Simulation summary

ZrSn2Se6 (R-3) | DFT-LDA | average DOS within approximately ±0.2 eV of the Fermi level: 0.309 states/eV per atom
Zr6BSi2 (P-62m), using the Ti6BSi2 cell parameters | r2SCAN+rVV10 | average DOS within approximately ±0.2 eV of the Fermi level: 0.774 states/eV per atom
SrLaAu2P2 (P-3m1) | optB88-vdW | average DOS within approximately ±0.2 eV of the Fermi level: 0.373 states/eV per atom
Ru3Rh (P63/mmc) | r²SCAN | average DOS within approximately ±0.2 eV of the Fermi level: 0.850 states/eV per atom
Zr2CuAl2 (P4/mbm), using the Zr2AuAl2 cell parameters | N12 | average DOS within approximately ±0.2 eV of the Fermi level: 0.510 states/eV per atom
HfZrGa (P63/mmc) | BEEF-vdW | average DOS within approximately ±0.2 eV of the Fermi level: 0.968 states/eV per atom
Ta4C2PS (P-6m2) | DFT-LDA | average DOS within approximately ±0.2 eV of the Fermi level: 0.365 states/eV per atom
LuZr2N3 (P-3m1) | HSE | average DOS within approximately ±0.2 eV of the Fermi level: 0.218 states/eV per atom
WC-type NbN, +2.4% shear deformation between [11-20] and [0001] | r²SCAN | average DOS within approximately ±0.2 eV of the Fermi level: 0.091 states/eV per atom | E_strain: 4.415 meV atom⁻¹ | shear stress: 5.422 GPa
Na5Al2 (R-3m) | r²SCAN | average DOS within approximately ±0.2 eV of the Fermi level: 0.456 states/eV per atom
YLaAl4 (F-43m) | SOGGA | average DOS within approximately ±0.2 eV of the Fermi level: 0.703 states/eV per atom
Pt2CuAl (P4/mmm) | HSE | average DOS within approximately ±0.2 eV of the Fermi level: 0.164 states/eV per atom | ⟨v_F⟩: 6.765 10⁵ m/s